Formula & Symmetry & System & Theory & Remark & Suppression of the phonon thermal conductivity at 300 K [%] & Additional thermal resistivity at 300 K [m K/kW] \\
\hline
alpha-Ga2O3 & R-3c & Ge on Ga's site, charge +1, no free-carrier scattering, 1e20 defects/cm³, averaged over directions & HSE06 (partly with r2SCAN force constants) + T-matrix and Boltzmann transport & the same calculation in r2SCAN missed its lab check on dopants that give free carriers; the defect's scattering is probably a little low & 1.8 & 1.2 \\